{"compound": "Sn2HfZrO6", "space_group": "P4/mmm", "method": "RPBE", "enthalpy of formation [eV/atom]": -2.23}
{"compound": "AgCu2Sb", "space_group": "P3m1", "method": "PBE+D3(BJ)", "remark": "doubtful: it includes the strain energy of another functional's geometry", "enthalpy of formation [eV/atom]": 0.18}
{"compound": "NaLi2Te3", "space_group": "P-62m", "method": "MACE-MPA-0 (machine-learned potential)", "enthalpy of formation [eV/atom]": -0.72}
{"compound": "Cd2HgZn3Se6", "space_group": "P3m1", "method": "GGA-PBEsol", "enthalpy of formation [eV/atom]": -0.52}
{"compound": "B4N3Sb", "space_group": "P-6m2", "method": "r²SCAN+D3(BJ)", "enthalpy of formation [eV/atom]": 1.16}
{"compound": "Pb2Bi2Se5", "space_group": "P-3m1", "method": "rev-vdW-DF2", "enthalpy of formation [eV/atom]": -0.47}
{"compound": "GdAgOSe", "space_group": "I41md", "method": "SevenNet-0 (machine-learned potential)", "enthalpy of formation [eV/atom]": -1.50}
{"compound": "MgVAsO6", "space_group": "Cm", "method": "revTPSS", "remark": "doubtful: it includes the strain energy of another functional's geometry", "enthalpy of formation [eV/atom]": -1.91}
{"compound": "CeTi2Ge2Sb", "space_group": "P4mm", "method": "MACE-MPA-0 (machine-learned potential)", "enthalpy of formation [eV/atom]": -0.44}
{"compound": "Ta2O5", "space_group": "Cmmm", "method": "optB88-vdW", "enthalpy of formation [eV/atom]": -3.15, "expt.": "Ta2O5 (phase not stated): formation enthalpy = -488.8 kcal/mol (298 K, combustion calorimetry)"}
{"compound": "LiPSe2", "space_group": "Cm", "method": "GGA-PBEsol", "enthalpy of formation [eV/atom]": -0.51}
{"compound": "GdScO3", "space_group": "P3m1", "method": "GGA-PBEsol", "enthalpy of formation [eV/atom]": -3.52}
{"compound": "Fe12Ni8B6Sn3", "space_group": "Fm-3m", "method": "GGA-PBE", "enthalpy of formation [eV/atom]": -0.18}
{"compound": "FeHfO3", "space_group": "R-3", "method": "r²SCAN", "remark": "doubtful: it includes the strain energy of another functional's geometry", "enthalpy of formation [eV/atom]": -2.68}
{"compound": "In3Ga2AlSb6", "space_group": "P3m1", "system": "P3m1 order with 25% unlike pairs", "method": "r²SCAN", "remark": "doubtful: it includes the strain energy of another functional's geometry", "enthalpy of formation [eV/atom]": -0.22}
{"compound": "CsPbCl3", "space_group": "Pnma", "method": "LDA", "enthalpy of formation [eV/atom]": -1.68}